## Ta at the coincidence interface of Cu(111) with C-terminated 3C-SiC(-1-1-1), one solute atom per 0.72 nm², matched at 13:9 surface cells, rotated by 13.9°, SiC strained by -1.4% and -1.4%
r2SCAN meta-GGA results
remark: not checked against measurements; an idealized interface, with no sites tried inside the SiC; includes a transfer of charge that parted faces wouldn't have
surface segregation energy, substitutional solute in bulk Cu to the SiC fracture surface, negative if bound: -2.42 eV

## Ge at the Σ5 (001) twist grain boundary in fcc Cu, one solute atom per 0.64 nm²
r2SCAN meta-GGA results
remark: not checked against measurements
free-surface segregation energy, ΔE$_{seg}$^FS, relative to substitutional solute in bulk Cu, for the lowest-energy site on either fracture surface (negative = segregation favored): -0.71 eV

## interfacial Au in the Cu(111)/N-TaN(0001) coincidence interface (N-terminated TaN, WC structure type), area per solute 0.66 nm², supercell with 4:3 surface cells, rotation angle 30°, in-plane strains in TaN of -0.6% and -0.6%
r2SCAN meta-GGA results
remark: not checked against measurements; an idealized interface, with no sites tried inside the TaN; the fracture surfaces are metastable; the host has moments that may be an artifact
free-surface segregation energy of a solute from a substitutional site in bulk Cu to the Cu fracture surface (negative if bound): -0.63 eV